r2SCAN run on Hf2Se6Zr (Immm) (remark: doubtful: it includes the strain energy of another functional's geometry) finished: energy of formation = -1.13 eV per atom
rSCAN run on PbSn4Te5 (I4/mmm) finished: energy of formation = -0.31 eV per atom
PBEsol run on cobalt monoaluminide (R-3m) (remark: doubtful: it includes the strain energy of another functional's geometry) finished: energy of formation = -0.21 eV per atom [experiment: CoAl (Pm-3m): formation enthalpy = -110 kJ/mol, or -0.56 eV/atom]
MACE-MPA-0 (machine-learned potential) run on OPYZn (R-3m) finished: energy of formation = -1.93 eV per atom
PBE run on IrNi3Si2 (P-3m1) finished: energy of formation = -0.51 eV per atom
PBE run on MoSSe (P3m1) (remark: doubtful: it includes the strain energy of another functional's geometry) finished: energy of formation = -0.74 eV per atom
r2SCAN run on CoPd3Cu2Sn6 (P-3m1) (remark: doubtful: it includes the strain energy of another functional's geometry) finished: energy of formation = -0.24 eV per atom
r2SCAN+D3(BJ) run on Cd2Cl3P3Ti2 (C2/m) (remark: doubtful: it includes the strain energy of another functional's geometry) finished: energy of formation = -0.81 eV per atom
PBEsol run on ScAlN2 (C2/m) finished: energy of formation = -1.58 eV per atom
LDA run on AlBN2 (P3m1) (remark: doubtful: it includes the strain energy of another functional's geometry) finished: energy of formation = -0.95 eV per atom
MACE-MPA-0 (machine-learned potential) run on Ge2Sb2SnTe6 (R3m) (remark: doubtful: it includes the strain energy of another functional's geometry) finished: energy of formation = -0.14 eV per atom
RPBE run on Al4Co3Rh (Im-3m) (remark: doubtful: it includes the strain energy of another functional's geometry) finished: energy of formation = -0.65 eV per atom
PBE run on CoRuSi4 (R-3m) (remark: doubtful: it includes the strain energy of another functional's geometry) finished: energy of formation = -0.34 eV per atom
MACE-MPA-0+D3(BJ) (machine-learned potential) run on GaAl3O6 (R32) finished: energy of formation = -2.96 eV per atom
PBEsol run on CdSnO3 (C2/m) finished: energy of formation = -1.42 eV per atom
RPBE run on CrHfN2 (P4/mmm) finished: energy of formation = -0.91 eV per atom
PET-OMat-S (machine-learned potential) run on Ga5AlP3Sb3 (R3) finished: energy of formation = -0.20 eV per atom
SevenNet-l3i5 (machine-learned potential) run on Co3PdSi4 (R3) finished: energy of formation = -0.53 eV per atom
PBEsol run on zirconium monosilicide (F-43m) finished: energy of formation = 0.48 eV per atom [experiment: ZrSi (phase not stated): formation enthalpy = -155 kJ/mol, or -0.802 eV/atom (298 K)]
PBE run on CO6Si2 (C2) finished: energy of formation = -2.12 eV per atom
PBE run on MgSi3 (P-6m2) finished: energy of formation = 0.38 eV per atom
r2SCAN run on Al4Co2IrNi (P4/mmm) (remark: doubtful: it includes the strain energy of another functional's geometry) finished: energy of formation = -0.73 eV per atom
PBE run on Mg4O5Zn (C2/m) finished: energy of formation = -2.45 eV per atom
PET-OMat-S (machine-learned potential) run on ZrNbNi2 (Pm) finished: energy of formation = -0.28 eV per atom